HSE06 gives N_i-Ga_Al in wurtzite AlN (space group No. 186) (charge +2, spin 1/2, about C1 symmetry, nucleus: N with 4 Al at 1.85 to 1.91 Å, 2.85 Å from the atom with the most spin) a smallest-magnitude principal value of the ¹⁴N hyperfine tensor of 2.85 MHz, a ¹⁴N A-tensor eigenvalue of intermediate magnitude of 2.88 MHz, an A(¹⁴N) principal value (largest in magnitude) of 7.20 MHz and a core-polarization contribution to the ¹⁴N isotropic hyperfine coupling constant of -1.24 MHz.